Calculated properties

Formula	Symmetry	Theory	Remark	Result
Be2SnGeAs4	I-4	r2SCAN	signs depend on the cell's orientation	ionic contribution to the clamped EO tensor element r$_{63}$ 0.13 pm/V; ionic contribution to the clamped EO tensor element r$_{41}$ 0.56 pm/V; ionic contribution to the clamped EO tensor element r$_{51}$ 0.01 pm/V; ionic contribution to the clamped EO tensor element r$_{13}$ -0.07 pm/V
RbSc(SeO3)2	P63mc	r2SCAN	signs depend on the cell's orientation	piezoelectric matrix element d$_{15}$ (strain-charge form) 25.2 pC/N; piezoelectric matrix element d$_{31}$ (strain-charge form) -1.3 pC/N; piezoelectric matrix element d$_{33}$ (strain-charge form) 17.0 pC/N